HSE06+D3(BJ) predicts that CoAsO4 [C2/m] has an average volume per atom of 10.1 Å^3/atom.

GGA-PBEsol gives Au2AgIn [C2/m] a ρ of 14.36 g/cm^3, an average nearest-neighbor distance ⟨d_NN⟩ of 2.922 Å, a unit-cell parameter a of 9.220 Å, a b-axis length of 4.148 Å, a c-axis lattice parameter of 4.168 Å and a conventional unit cell angle β of 116.5 deg.

GGA-PBEsol gives delafossite LaCuO2 [R-3m] a theoretical bandgap energy of 2.38 eV.

HSE predicts that LiInSnTe3Se [P1] has a ρ of 4.961 g/cm^3, an average nearest-neighbor distance ⟨d_NN⟩ of 2.659 Å, a unit-cell parameter a of 6.209 Å, a b-axis length of 6.305 Å, a c-axis lattice parameter of 7.397 Å and an average of the 4 shortest interatomic distances from the Li site of 2.765 Å.

AM05 gives W2CoPt [Pmm2] a formation energy per atom of -0.10 eV/atom.

vdW-DF3-opt1 gives Ga4BAs5 [I-4] an average volume per atom of 20.4 Å^3/atom.

PET-OMat-S (machine-learned potential) gives ZrTa3Cr8 [P-4m2] a formation energy per atom of -0.11 eV/atom.

GGA-PBEsol gives Mg4BeSe2Te3 [Imm2] a bulk elastic modulus of 44 GPa.

r2SCAN+rVV10 gives Pt4S2Se5Te [P3m1] (+1.5% (0001) biaxial strain, out-of-plane dimension fixed) a N(E) within ~0.4 eV of E_F of 0.257 states/eV per atom.

GGA-PBEsol gives Cr2NiPt5 [I4/mmm] an average volume per atom of 13.9 Å^3/atom.

HISS gives Sn2GePb2 [R-3m] a N(E) within ~0.2 eV of E_F of 0.130 states/eV per atom.

HSE predicts that InHfZn [I4mm] has a formation energy per atom of -0.10 eV/atom.

GGA-PBEsol predicts that PbSnO3 [R-3] (remark: without LO-TO splitting) has a highest phonon wavenumber at q = 0 (without LO–TO splitting) of 607 cm^-1.

r²SCAN gives AuCd5 [P-62m] a ρ_0λ along c of 12.42 10⁻¹⁶ Ω m².

MACE-MPA-0 (machine-learned potential) predicts that Zr2TaN3 [Immm] has an isotropic shear modulus μ (Hill approximation) of 86.67 GPa, a Young's modulus (Voigt–Reuss–Hill average) of 236.2 GPa, a polycrystalline Poisson's ratio ν (Hill average) of 0.362, a longitudinal sound velocity v_l (polycrystalline) of 6.484 km/s, a v_t (polycrystal) of 3.011 km/s and a θ_D from the mean sound velocity of 444.3 K.

mTASK gives Sc2YAlO6 [R-3] a hole effective mass (harmonic mean over directions) of 1.570 m₀.

When Cd0.4Zn0.6Te (alloy, zinc blende, F-43m) is measured, the optical gap is 1.7 eV (film, direct; thermally evaporated, annealed at 400 C in Ar, UV-VIS-NIR spectroscopy). AM05 gives Cd2Zn3Te5 [I-4m2] a theoretical smallest valence-to-conduction band gap at the same k-point of 0.978 eV.

GGA-PBEsol gives WRu4Al3 [P4/mmm] (remark: without LO-TO splitting) a highest phonon wavenumber at q = 0 (without LO–TO splitting) of 369 cm^-1.

GGA-PBEsol gives Rb2InBiI6 [R3] (at 4 GPa) a lowest ω_opt(Γ) (< 0 if imaginary) of 20.52 cm^-1.

r²SCAN gives Rb2MgI3Cl [Immm] an average volume per atom of 38.9 Å^3/atom.

r2SCAN+SOC gives Cs2SrMgI2Br4 [I4/mmm] (same cell size and shape as Cs2CaMgI2Br4) a theoretical smallest valence-to-conduction band gap at the same k-point of 4.507 eV.

HSE gives B20 PtAl [P2_13] a N(E) within ~0.2 eV of E_F of 0.161 states/eV per atom.

LDA gives BaZnIn3 [I4mm] a theoretical bandgap energy of 0.00 eV.

r²SCAN predicts that ScAgHfS4 [Imma] has a ρ of 4.982 g/cm^3, an average nearest-neighbor distance ⟨d_NN⟩ of 2.517 Å, a unit-cell parameter a of 7.531 Å, a b-axis length of 7.589 Å, a c-axis lattice parameter of 10.72 Å and an average of the 6 shortest interatomic distances from the Hf site of 2.554 Å.